Simulation summary

We ran DFT (r2SCAN) on the (10-10) surface of YCuPb (P63mc) (11.8 Å film) and found that its workfunction is 4.40 eV.

We ran r2SCAN+SOC on a Ba₃Ca(110) slab (P4/mmm) (6.8 Å film) and found that its workfunction is 2.34 eV.

We ran DFT (LDA) on a ScBiSe(110) slab (P4/nmm) (5.4 Å film) and found that its workfunction is 3.71 eV.

We ran hybrid DFT (HSE06) on a Ti₄Nb₂CN₅(100) slab (C2/m) (13.6 Å film) and found that its workfunction is 3.13 eV.

When S substituting for Se in a sheet of Sn2Te2Se (1 in 7) is calculated with hybrid DFT (HSE06), the workfunction is 4.91 eV.

When the (0001) surface of Ag2Cu5 (R-3m) (14.8 Å film) is calculated with vdW-DF2 (remark: doubtful), the workfunction is 4.93 eV.

When a ScTiCo₂(110) slab (P4/mmm) (4.2 Å film) is calculated with DFT (LDA), the workfunction is 3.78 eV.

We ran DFT (r2SCAN) on the (010) surface of TiIrGe (Pnma) (3.9 Å film) and found that its workfunction is 4.54 eV.

We ran rev-vdW-DF2 on a 2D slab of Sr₂FeO₃Br (P4/nmm) (1 layer) and found that its workfunction is 5.13 eV.

We ran DFT (LDA) on a RbO₂F₂(100) slab (C2/m) (13.3 Å film) and found that its workfunction is 6.18 eV.

When the (100) surface of Ta4W (I4/m) (10.9 Å film) is calculated with DFT (LDA), the workfunction is 3.92 eV.

When a Ta₄NbGe₃(001) slab (I4/mcm) (11.4 Å film) is calculated with DFT (r2SCAN), the workfunction is 4.21 eV.

We ran v2-sregTM on a 2D slab of Ag₂BrCl₃ (Pm) (2 layers) (remark: doubtful) and found that its workfunction is 6.87 eV.

When a TiNbMo₄Ru₂(101̄0) slab (R3̄m) (6.4 Å film) is calculated with hybrid DFT (HSE06), the workfunction is 3.92 eV.

We ran DFT-PBEsol on a (0001)-oriented slab of Ti₄In₃ (about 12 Å thick ({0001} on the underlying hexagonal axes)) and found that its workfunction is 4.36 eV.

When a 2D slab of Ge₂Te₃ (P3̄1m) (2 layers) is calculated with r2SCAN+SOC, the workfunction is 5.03 eV.

We ran optB88-vdW on a (100)-oriented slab of Lu₂Ni₂In (about 7 Å thick, with Y for the outermost Lu) and found that its workfunction is 3.34 eV.

When a BaIr₄Si₄(001) slab (I4/m) (4.1 Å film) is calculated with DFT-PBEsol, the workfunction is 4.25 eV.

When the (010) surface of Ni5Si (Pmmn) (10.9 Å film) is calculated with HSE03 (remark: doubtful: the cells may be in different spin or electronic states, so their differences needn't come from the stated change), the workfunction is 4.06 eV.

When the (0001) surface of La3Co3Bi (P63/m) (10.6 Å film) is calculated with HISS, the workfunction is 2.72 eV.

We ran DFT-PBEsol on a Hf₂NbVN₄(010) slab (Cm) (4.7 Å film) and found that its workfunction is 3.74 eV.

We ran hybrid DFT (HSE06) on an AgTeI(010) slab (C2/m) (8.4 Å film) and found that its workfunction is 5.43 eV.

We ran HSE12+SOC on a (100)-oriented slab of SrMgAg (about 9 Å thick (on the ordered crystal's own axes), with Cd for the outermost Ag) and found that its workfunction is 3.03 eV.

We ran DFT (r2SCAN) on a V₄Mo(0001) slab (R3̄m) (13.0 Å film) and found that its workfunction is 3.80 eV.